Computed values

monoclinic double perovskite Sr$_2$InNbO$_6$, (010) surface, thickness t = 11.5 Å by DFT (PBEsol) -> VBM depth below vacuum 5.80 eV
In$_2$S$_2$Se, isolated sheet by HISS -> VBM depth below vacuum 7.46 eV
CaPb2Te3 (space group Immm), (010) surface, 12.8 Å film by HSE06 hybrid DFT -> VBM depth below vacuum 4.80 eV
K$_2$NaI$_3$ (space group Immm), (100) surface, thickness t = 7.2 Å by DFT (PBEsol) -> VBM depth below vacuum 5.22 eV
SrMn2F6 (space group C2/m), (010) surface, 4.1 Å film by r²SCAN+rVV10 (remark: not the ground state) -> VBM depth below vacuum 5.30 eV
yttrium sesquioxide, (001)-oriented film, with a thickness of about 13 Å by r2SCAN meta-GGA -> VBM depth below vacuum 4.18 eV
BaSrPBr (space group R3m), (11-20) surface, thickness t = 6.8 Å by r2SCAN meta-GGA -> VBM depth below vacuum 3.05 eV
Sb$_2$S$_2$Te (space group R3m), isolated sheet, 1-layer-thick film by r2SCAN meta-GGA (remark: doubtful) -> VBM depth below vacuum 5.09 eV
BaCuCrTe3 (space group P21/m), (010) surface, 6.3 Å film by HISS (remark: doubtful: the k-points may have missed a band edge, or a crossing of bands) -> VBM depth below vacuum 4.27 eV
cation-ordered orthorhombic zinc titanium nitride, (010) surface, thickness t = 6.5 Å by r2SCAN meta-GGA -> VBM depth below vacuum 4.51 eV
K2NaSbO4 (space group I-4), (100) surface, 15.3 Å film by DFT-LDA -> VBM depth below vacuum 6.34 eV
RuTlF$_6$ (space group R-3m), (11-20) surface, thickness t = 11.5 Å by HSE06 hybrid DFT -> VBM depth below vacuum 9.20 eV
ordered In$_{0.8}$Al$_{0.2}$P$_{0.4}$Sb$_{0.6}$ (space group Imm2), (010) surface, thickness t = 4.4 Å by DFT (PBEsol) -> VBM depth below vacuum 4.53 eV
In$_2$HfCl$_2$Br$_4$ (space group C2/m), (110) surface, thickness t = 11.7 Å by HLE17 -> VBM depth below vacuum 7.95 eV
ordered AlP$_{0.5}$Sb$_{0.5}$ (space group R3m), (11-20) surface, thickness t = 8.2 Å by BEEF-vdW -> VBM depth below vacuum 5.35 eV
Zn$_2$Sn$_2$GeO$_8$ (space group C2/m), (100) surface, thickness t = 5.2 Å by DFT (PBEsol) -> VBM depth below vacuum 7.13 eV
KCdAs (space group P4/nmm), (100) surface, 9.0 Å film by optB88-vdW -> VBM depth below vacuum 3.12 eV
ThNCl (space group P4/nmm), (101) surface, 10.5 Å film by DFT (PBEsol) -> VBM depth below vacuum 4.74 eV
SrCa$_5$S$_6$ (space group C2/m), (010) surface, thickness t = 12.1 Å by r²SCAN+D3(BJ)-ATM -> VBM depth below vacuum 4.65 eV
Ag2S3 (space group Fdd2), (100) surface, 9.0 Å film by WC -> VBM depth below vacuum 5.51 eV
Ga2STe2 (space group Imm2), (100) surface, 12.3 Å film by DFT-LDA -> VBM depth below vacuum 5.53 eV
Ba$_2$GeO$_2$Te$_2$ (space group P2$_1$/m), (010) surface, thickness t = 12.8 Å by HSE03 -> VBM depth below vacuum 5.39 eV
ordered Cd$_{0.5}$Zn$_{0.5}$S (space group Cm), (010) surface, thickness t = 7.9 Å by DFT (PBEsol) -> VBM depth below vacuum 6.01 eV
Li$_3$UO$_4$ (space group I4/mmm), (100) surface, thickness t = 6.7 Å by PBEsol+U+SOC (remark: doubtful: the result may owe much to the strain of another method's geometry) -> VBM depth below vacuum 3.11 eV